ordered Ba1.5Sr0.5AmIrO6 (space group P-4) by DFT-r2SCAN => main component V_zz of the EFG tensor at Ir -3.82 ×10²¹ V/m², EFG asymmetry (Ir) 0.64
Ca3Ir2Ga4 (space group C2/m) by DFT-r2SCAN => main component V_zz of the EFG tensor at Ir 16.3 ×10²¹ V/m², EFG asymmetry (Ir) 0.05, absolute value of the nuclear quadrupole coupling constant of iridium 322 MHz, highest zero-field quadrupole resonance frequency of the Ir nuclei 161 MHz
Y3Co2Au (space group P4/mmm) by DFT-r2SCAN => main component V_zz of the EFG tensor at Au -20.4 ×10²¹ V/m², EFG asymmetry (Au) 0.00
BaIrAl4 (space group Pmma) by DFT-r2SCAN => main component V_zz of the EFG tensor at Ir 11.0 ×10²¹ V/m², EFG asymmetry (Ir) 0.79
Lu5Ir2 (space group C2/c) by DFT-r2SCAN => main component V_zz of the EFG tensor at Ir 17.8 ×10²¹ V/m², EFG asymmetry (Ir) 0.59, absolute value of the nuclear quadrupole coupling constant of iridium 352 MHz, highest zero-field quadrupole resonance frequency of the Ir nuclei 186 MHz
LaRhAuAl2 (space group P4/nmm) by DFT-r2SCAN => main component V_zz of the EFG tensor at Au 4.30 ×10²¹ V/m², EFG asymmetry (Au) 0.00, absolute value of the nuclear quadrupole coupling constant of gold 56.8 MHz, highest zero-field quadrupole resonance frequency of the Au nuclei 28.4 MHz
Hf4IrPd3 (space group Pm) by DFT-r2SCAN => main component V_zz of the EFG tensor at Ir 26.0 ×10²¹ V/m², EFG asymmetry (Ir) 0.12, absolute value of the nuclear quadrupole coupling constant of iridium 512 MHz, highest zero-field quadrupole resonance frequency of the Ir nuclei 257 MHz
LaAu2Zn4 (space group P4_2/mnm) by DFT-r2SCAN => main component V_zz of the EFG tensor at Au 21.0 ×10²¹ V/m², EFG asymmetry (Au) 0.26
CaIr2Ga9 (space group P6/mmm) by DFT-r2SCAN => main component V_zz of the EFG tensor at Ir 4.61 ×10²¹ V/m², EFG asymmetry (Ir) 0.00
AuCu3-type LuPt3 by DFT-r2SCAN => main component V_zz of the EFG tensor at Pt -7.91 ×10²¹ V/m², EFG asymmetry (Pt) 0.00
LaIr4Si2 (space group P4_2/mnm) by DFT-r2SCAN => main component V_zz of the EFG tensor at Ir -12.4 ×10²¹ V/m², EFG asymmetry (Ir) 0.23
Co5Pt (space group P4/mmm) by DFT-r2SCAN => main component V_zz of the EFG tensor at Pt 12.1 ×10²¹ V/m², EFG asymmetry (Pt) 0.00